Calculated properties

formula	space group	system	theory	result	expt.
InHgPt	P3m1, no. 156	Si dopant on an In site (SiIn) (site 3 of 3), 1/12 substitution	DFT (PBEsol)	a-axis length 4.515 Å; lattice constant c 10.86 Å; mean dopant–neighbour distance over the 4 closest atoms 2.457 Å; volume change per atom -1.112 %	-
Mo	Im-3m	-	DFT (PBE)	a-axis length 3.163 Å; density ρ 10.07 g/cm3; mean nearest-neighbor separation 2.739 Å; average distance between Mo and its 8 nearest neighbours 2.739 Å	a = 3.147 Å (bcc, 298 K), density = 10.22 g/cm³ (bcc, 293 K)
Mo₄W₃	C2/m, no. 12	-	DFT (PBEsol)	a-axis length 18.04 Å; cell length b 4.436 Å; lattice constant c 2.727 Å; density ρ 14.30 g/cm3; mean nearest-neighbor separation 2.716 Å; conventional unit-cell parameter β 95.78 deg	-
inverse Heusler CoMn₂Si	-	-	DFT (PBE)	a-axis length 5.618 Å; density ρ 7.374 g/cm3; mean nearest-neighbor separation 2.433 Å; minimum interatomic distance 2.433 Å	-
ZnPt₃O₆	Cmmm, no. 65	-	DFT (PBE)	a-axis length 7.183 Å; cell length b 10.03 Å; lattice constant c 3.212 Å	-
ZrHf₇N₈	P6̄m2, no. 187	C dopant on a N site (CN) (site 4 of 4), 4.17% C doping	DFT (PBEsol)	a-axis length 3.130 Å; lattice constant c 21.56 Å; mean dopant–neighbour distance over the 6 closest atoms 2.249 Å; volume change per atom 0.360 %	-
WMoSe2Te2	P-6m2	P substituting for Se, 1 in 8	PBE+D3(BJ)	a-axis length 3.385 Å; lattice constant c 12.94 Å; mean dopant–neighbour distance over the 3 closest atoms 2.434 Å; volume change per atom -1.621 %	-
Al₄AsP₃	P4̄3m, no. 215	-	DFT (PBEsol)	a-axis length 5.527 Å	-
Ir₂MgSi	Fm3̄m, no. 225	-	r2SCAN meta-GGA	a-axis length 5.981 Å	-
Ge₅SiAsP₅	Cm, no. 8	-	PBE+D3(BJ)	a-axis length 14.70 Å; cell length b 3.672 Å; lattice constant c 9.020 Å; density ρ 4.280 g/cm3; mean nearest-neighbor separation 2.350 Å; conventional unit-cell parameter β 98.28 deg	-
MoWSe₄	P6̄m2, no. 187	vanadium dopant on a Mo site, (0001)-oriented, in-plane biaxial strain of -1.2%, 1 of 4 sites doped	PBE+D3(BJ)	a-axis length 3.240 Å; lattice constant c 12.70 Å; mean dopant–neighbour distance over the 6 closest atoms 2.470 Å; volume change per atom -0.974 %	-
SnC	P6₃mc, no. 186	-	DFT (PBEsol)	a-axis length 3.555 Å; lattice constant c 11.62 Å	-